First-principles data

With r²SCAN+D3(BJ), we obtain for CsK2Rb2F5 (C2/m) (remark: doubtful: it includes the strain energy of another functional's geometry) a formation energy referenced to the C2/m phases of CsRb4F5 and CsK4F5 of 2.997 meV per atom.